Relaxed structures from a DFT study of the reaction C2H5* → C2H5(g) (desorption of a radical) at a surface In atom at the trench's edge on otherwise clean InAs(001)-β2(2×4)

They can include metastable forms and reference structures, such as a clean host or a free molecule. Learned potentials proposed many of the starting structures, and made any amorphous part.

A slab (As56C2H29In44, net moment 1 μB), relaxed in r2SCAN+rVV10 with the first 56 atoms held:
131
Lattice="17.2042 0 0 0 17.2042 0 0 0 25" pbc="T T F"
H 0.987 0 6
H 3.314 0 6
H 7.615 0 6
H 9.589 0 6
H 11.916 0 6
H 16.217 0 6
H 3.314 4.301 6
H 5.288 4.301 6
H 7.615 4.301 6
H 11.916 4.301 6
H 13.89 4.301 6
H 16.217 4.301 6
H 0.987 8.602 6
H 3.314 8.602 6
H 7.615 8.602 6
H 9.589 8.602 6
H 11.916 8.602 6
H 16.217 8.602 6
H 3.314 12.903 6
H 5.288 12.903 6
H 7.615 12.903 6
H 11.916 12.903 6
H 13.89 12.903 6
H 16.217 12.903 6
As 2.15 0 6.994
As 6.452 0 6.994
As 10.753 0 6.994
As 15.054 0 6.994
As 2.15 4.301 6.994
As 6.452 4.301 6.994
As 10.753 4.301 6.994
As 15.054 4.301 6.994
As 2.15 8.602 6.994
As 6.452 8.602 6.994
As 10.753 8.602 6.994
As 15.054 8.602 6.994
As 2.15 12.903 6.994
As 6.452 12.903 6.994
As 10.753 12.903 6.994
As 15.054 12.903 6.994
In 2.15 2.15 8.514
In 6.452 2.15 8.514
In 10.753 2.15 8.514
In 15.054 2.15 8.514
In 2.15 6.452 8.514
In 6.452 6.452 8.514
In 10.753 6.452 8.514
In 15.054 6.452 8.514
In 2.15 10.753 8.514
In 6.452 10.753 8.514
In 10.753 10.753 8.514
In 15.054 10.753 8.514
In 2.15 15.054 8.514
In 6.452 15.054 8.514
In 10.753 15.054 8.514
In 15.054 15.054 8.514
As 12.897 2.11 9.966
As 4.323 2.175 10.024
As 0.049 2.252 9.963
As 8.619 2.273 10.025
As 8.619 6.343 10.018
As 4.324 6.421 10.028
As 12.898 10.721 9.962
As 4.325 10.79 10.025
As 8.622 10.83 10.033
As 0.049 10.857 9.963
As 8.62 14.949 10.025
As 4.326 15.029 10.029
As 12.972 6.438 10.142
As 17.192 6.414 10.127
As 17.193 15.02 10.13
As 12.972 15.05 10.133
In 8.701 0.011 11.348
In 8.733 8.569 11.384
In 4.38 0.002 11.468
In 16.972 0.128 11.476
In 4.375 8.605 11.451
In 16.955 8.725 11.463
In 13.329 0.077 11.554
In 13.102 4.162 11.629
In 4.416 4.294 11.627
In 13.292 8.69 11.558
In 13.177 12.789 11.588
In 4.432 12.91 11.636
In 17.109 4.228 11.693
In 8.7 4.324 11.723
In 17.13 12.833 11.694
In 8.683 12.891 11.696
As 2.091 0.013 12.844
As 6.571 0.004 12.845
As 2.08 8.619 12.824
As 6.567 8.625 12.836
As 10.955 8.559 12.818
As 10.948 17.192 12.789
As 2.234 4.291 13.2
As 10.865 4.309 13.224
As 2.248 12.912 13.203
As 10.896 12.916 13.207
As 15.17 0.917 13.265
As 15.106 3.419 13.252
As 6.527 4.275 13.307
As 15.163 9.513 13.255
As 15.119 12.015 13.253
As 6.54 12.914 13.324
In 2.898 1.99 14.339
In 10.24 1.99 14.295
In 2.842 6.617 14.302
In 2.875 10.597 14.32
In 10.276 10.593 14.284
In 2.897 15.227 14.321
In 10.193 15.222 14.309
In 11.001 6.623 14.636
In 6.408 6.659 14.572
In 6.512 10.527 14.647
In 6.564 1.896 14.666
In 6.557 15.307 14.655
H 13.646 6.628 15.131
H 12.94 4.295 15.838
C 12.822 6.468 15.832
As 8.693 7.451 15.761
As 8.678 1.249 16.231
As 4.412 7.36 16.229
As 4.437 9.843 16.241
As 8.658 9.839 16.176
As 4.461 15.961 16.244
As 8.654 15.97 16.248
As 4.467 1.24 16.253
C 12.947 5.13 16.545
H 12.822 7.307 16.531
H 13.886 5.062 17.104
H 12.133 4.969 17.256
